Ni (space group No. 225), F on an interstitial site at the 90° (edge) 1/2⟨110⟩ dislocation, b = 1/2⟨110⟩, line direction ⟨112⟩, slip plane (111), defect spacing of 8.7 Å along the line
functional: RPBE
shortest interatomic distance to F at the core: 2.02 Å
Löwdin charge on F at the dislocation core: -0.59 e
Hirshfeld magnetic moment of F at the dislocation core: 0.07 Bohr magnetons
separation between the most favourable binding site and the centre of the dislocation core: 3.1 Å
ΔV/V (Voronoi) of its most favorable site in the clean core: 4.5 %

Mo (space group Im-3m), interstitial F at the 1/2⟨111⟩ edge dislocation, Burgers vector 1/2⟨111⟩, line along ⟨112⟩, glide plane (110), one defect per 7.7 Å of line
functional: DFT-PBEsol
shortest interatomic distance to F at the core: 2.13 Å
Löwdin charge on F at the dislocation core: -0.40 e
separation between the most favourable binding site and the centre of the dislocation core: 1.9 Å
ΔV/V (Voronoi) of its most favorable site in the clean core: 6.5 %

W (space group No. 229), 1/2⟨111⟩ screw dislocation with an F interstitial, 1/2⟨111⟩ dislocation, line along ⟨111⟩, one defect every 8.2 Å along the dislocation
functional: DFT-PBEsol
shortest interatomic distance to F at the core: 2.11 Å
Löwdin charge on F at the dislocation core: -0.32 e
separation between the most favourable binding site and the centre of the dislocation core: 1.5 Å
ΔV/V (Voronoi) of its most favorable site in the clean core: 2.8 %

Rh (space group No. 225), F on an interstitial site at the 90° (edge) 1/2⟨110⟩ dislocation, b = 1/2⟨110⟩, line direction ⟨112⟩, slip plane (111), defect spacing of 9.3 Å along the line
functional: DFT-PBEsol
F nearest-neighbour distance in bulk: 1.98 Å
Lowdin charge of F, bulk: -0.39 e

Al (space group No. 225), fluorine interstitial at the 60-degree dislocation with a 1/2⟨110⟩ Burgers vector, b = 1/2⟨110⟩, line direction ⟨110⟩, slip plane (111), defect spacing of 8.5 Å along the line
functional: DFT-PBEsol
F nearest-neighbour distance in bulk: 2.01 Å
Lowdin charge of F, bulk: -0.38 e

Si (space group No. 227), Lomer edge dislocation with an F interstitial, Burgers vector 1/2⟨110⟩, line along ⟨110⟩, glide plane (001), core structure: 5/7 ring, one defect per 15.4 Å of line
functional: DFT-r2SCAN
remark: the crystal between the cell's cores is strongly sheared
nearest-neighbor distance of F in bulk, q = +1: 1.75 Å
q_Löwdin(F), bulk, defect charge +1: -0.41 e

SiC (space group P63mc), F on C's site at the Si core of the basal 90° Shockley partial, 4H polytype, Burgers vector 1/3⟨1-100⟩, line along ⟨11-20⟩, glide plane (0001), core structure: glide set, with the double-period reconstruction, one defect per 12.3 Å of line
functional: DFT-r2SCAN
nearest-neighbor distance of F in bulk, q = +1: 1.79 Å
q_Löwdin(F), bulk, defect charge +1: -0.42 e

Ir (space group No. 225), F on an interstitial site at the 90° (edge) 1/2⟨110⟩ dislocation, b = 1/2⟨110⟩, line direction ⟨112⟩, slip plane (111), defect spacing of 9.4 Å along the line
functional: DFT-PBEsol
shortest interatomic distance to F at the core: 1.98 Å
Löwdin charge on F at the dislocation core: -0.46 e
separation between the most favourable binding site and the centre of the dislocation core: 3.8 Å
ΔV/V (Voronoi) of its most favorable site in the clean core: 5.9 %